At the DFT (LDA) level, hafnium mononitride in No. 194 (remark: doubtful) shows a Fermi velocity averaged over the Fermi surface of 5.269 10⁵ m/s.